- Ga$_5$In$_2$As$_2$Sb$_5$ in Imm2, Se at the As position (SeAs), site fraction 1/4: optB86b-vdW (remark: doubtful: it includes the strain energy of another functional's geometry) ΔE$_{sub}$ -0.13 eV
- W3MoSe7Te in Pm, Sb substituting for Se (site 5 of 7), 1 in 28: r²SCAN+D3(BJ) ΔE$_{sub}$ 2.27 eV
- PtFe$_2$ in Fd-3m, Ag at the Pt position (AgPt), site fraction 1/8: PBEsol ΔE$_{sub}$ 1.13 eV
- Ti$_5$Te$_4$ in I4/m, Cl at the Te position (ClTe), site fraction 1/12: PET-MAD-S 1.6 (machine-learned potential) ΔE$_{sub}$ 0.16 eV
- ZrSn2Se6, Sb substituting for Se in a sheet, 1 in 24: LDA (remark: doubtful: it includes the strain energy of another functional's geometry) ΔE$_{sub}$ 0.90 eV
- NiTi$_3$ in Pm-3n, Zn at the Ni position (ZnNi), site fraction 1/8: BEEF-vdW ΔE$_{sub}$ 0.29 eV
- Fe$_{11}$Si$_5$ in Pm-3m, Co at the Fe position (CoFe) (next to 3 Fe and 5 Si), site fraction 1/22: HSE06 (remark: doubtful: it includes the strain energy of another functional's geometry) ΔE$_{sub}$ -1.00 eV
- SnInBr$_3$ in R3c, Cd at the In position (CdIn), site fraction 1/6: PBEsol ΔE$_{sub}$ 1.12 eV
- GaB2P3 in P3m1, Zn substituting for Ga (site 1 of 2), 1 in 8: LDA (remark: doubtful: it includes the strain energy of another functional's geometry) ΔE$_{sub}$ -0.43 eV
- InCa$_3$NSb$_2$ in Immm, Te at the Sb position (TeSb), site fraction 1/10: HSE06 ΔE$_{sub}$ -1.33 eV
- Ga$_9$Cu$_2$Sc$_3$ in C2/m, Zr at the Sc position (ZrSc) (next to 2 Cu and 10 Ga), site fraction 1/6: HSE06 (remark: doubtful: it includes the strain energy of another functional's geometry) ΔE$_{sub}$ 0.26 eV
- Cs2LiBi in Cmcm, As substituting for Bi, 1 in 8: r²SCAN+rVV10 ΔE$_{sub}$ -0.02 eV
- W$_2$Ba$_3$O$_9$ in R-3m, Sr at the Ba position (SrBa) (site 1 of 2), site fraction 1/12: PET-OMAD-S+D3(BJ) (machine-learned potential) ΔE$_{sub}$ -0.11 eV
- MoTi$_2$C$_2$Si in P3m1, Ga at the Si position (GaSi) (6-fold site), site fraction 1/8: r2SCAN (remark: doubtful: the cells may differ in a second way, such as a distortion that only some of them made, so their differences needn't come from the stated change) ΔE$_{sub}$ -0.14 eV
- YLaGeSe in R3m, Si at the Ge position (SiGe), site fraction 1/7: PET-OMAD-S (machine-learned potential) ΔE$_{sub}$ 0.39 eV
- Au$_2$Zr in I4/mmm, Cd at the Au position (CdAu), site fraction 1/18: PBEsol ΔE$_{sub}$ 1.20 eV